compound; symmetry; method; result
trigonal Cs3K2NpF9; P-3m1, #164; r²SCAN+U; "number of electrons in occupied 5f states per Np atom 3.7; VBM-referenced center of mass of the occupied Np 5f partial DOS -0.81 eV; number of electrons in occupied 2p states per F atom 5.6; VBM-referenced center of mass of the occupied F 2p partial DOS -2.76 eV"
tetragonal Ag2MgO4; I4_1/a, #88; r2SCAN meta-GGA; "average QTAIM charge of Ag 1.12 e; average QTAIM charge of Mg 1.78 e; average QTAIM charge of O -1.01 e"